Simulation summary

Formula, Symmetry, System, Functional, Work function [eV]
HfZrSb, Pnma, (101) surface, r2SCAN meta-GGA, 3.8